[r2SCAN meta-GGA] HgZn3 [Pnma]: net magnetic moment μ = 0.00 Bohr magnetons per atom
[r2SCAN meta-GGA] LiHCl2 [#31]: K = 14 GPa, shear modulus G = 12 GPa, elastic modulus = 28 GPa
[HSE06 hybrid DFT] Ag2CuAuI4 [I-4]: theoretical energy band gap = 1.94 eV
[r2SCAN meta-GGA] V2BS [#194]: net magnetic moment μ = 0.00 Bohr magnetons per atom
[r2SCAN meta-GGA] PaBO4 [#141]: clamped-ion dielectric permittivity ε(∞) = 5.05, lowest optical phonon frequency = 124 cm⁻¹, highest Γ-point phonon frequency including LO–TO splitting = 1055 cm⁻¹, width of the negative-permittivity region between 770 and 1250 cm⁻¹ = 101 cm⁻¹
[r2SCAN+rVV10] Ba2IrH5 [Pmn21]: atomic volume = 16.2 Å^3/atom
[r2SCAN+rVV10] CaTl5PbH [P4/nmm]: free-carrier plasma frequency along the direction where it is highest = 5.58 eV, plasma frequency anisotropy (ω_p,max − ω_p,min) = 4.18 eV
[r2SCAN meta-GGA] intermetallic CsPt3Pb4 [#166]: atomic volume = 32.4 Å^3/atom
[r2SCAN+rVV10] cesium strontium phosphide (Cs2SrP6) [#175]: theoretical Kane energy E_P of the lowest direct interband transition = 0.01 eV
[r2SCAN meta-GGA] LiPdTe [F-43m]: ρ = 6.74 g cm⁻³, ΔE vs. competing phases = 57 meV per atom, crystal binding energy relative to isolated atoms = 3.36 eV atom⁻¹, Fermi-level density of states = 0.49 per eV per atom
[DFT (PBEsol)] hafnium indium boride (Hf3InB) [#221]: ρ_ph(300 K) along the most conductive axis = 45.88 μΩ cm, ρ_max/ρ_min over crystal directions = 1.00, phonon contribution to the electrical resistivity at 77 K (Ziman formula) = 9.43 μΩ cm, phonon-limited temperature coefficient of resistivity α (300 K) = 0.36 % per K, Drude relaxation time at 300 K = 8.3 fs, unscreened plasma energy ħω_p calculated with the PBEsol functional = 3.58 eV
[isotropic Eliashberg theory in r2SCAN] lithium palladium hydride (LiPd2H2) [#139]: superconducting critical temperature T_c from the isotropic Eliashberg equations = 1.4 K
[r2SCAN+rVV10] Na2PdCl5 [P-1]: net magnetic moment μ = 0.00 Bohr magnetons per atom
[r2SCAN+U] lithium silver iron fluoride (Li2AgFeF6) [#146]: ρ = 4.22 g cm⁻³
[r2SCAN meta-GGA] vanadium molybdenum phosphide (V3MoP4) [#187]: atomic volume = 13.6 Å^3/atom
[r2SCAN+rVV10] Cs2BIBr6 [C2/c]: net magnetic moment μ = 0.00 Bohr magnetons per atom